{"formula": "gas-phase oxidative addition Pt(CH3)2(cod) + HCl → PtH(CH3)2(cod)Cl", "case": "cod: 1,5-cyclooctadiene", "xc": "transition-state theory with Eckart tunneling on r2SCAN-D4//ωB97X-D3(BJ)", "remark": "the same calculation in ωB97M-V missed its lab check on rates; may be far slower at low pressure", "log10 of the rate constant in cm³ molecule⁻¹ s⁻¹ (100 °C, high-pressure limit)": -24.8, "log10 of the rate constant in cm³ molecule⁻¹ s⁻¹ (200 °C, high-pressure limit)": -22.3, "log10 of the rate constant in cm³ molecule⁻¹ s⁻¹ (300 °C, high-pressure limit)": -20.7, "log10 of the rate constant in cm³ molecule⁻¹ s⁻¹ (400 °C, high-pressure limit)": -19.5}
{"formula": "the gas-phase reaction SiCl3(CH2CH2CH3) + Si(OH)(OSiH3)3 → SiCl2(OH)(CH2CH2CH3) + SiCl(OSiH3)3", "case": "second reactant: a molecular model of a lone silanol; surface modeled: silica", "xc": "transition-state theory with Eckart tunneling on r2SCAN-D4//ωB97X-D3(BJ)", "remark": "not checked against measurements; part of the path wasn't followed, so the barrier may be higher; a lower saddle may exist", "log10 of the rate constant in cm³ molecule⁻¹ s⁻¹ (100 °C, high-pressure limit)": -30.1, "log10 of the rate constant in cm³ molecule⁻¹ s⁻¹ (200 °C, high-pressure limit)": -27.5, "log10 of the rate constant in cm³ molecule⁻¹ s⁻¹ (300 °C, high-pressure limit)": -25.8, "log10 of the rate constant in cm³ molecule⁻¹ s⁻¹ (400 °C, high-pressure limit)": -24.6}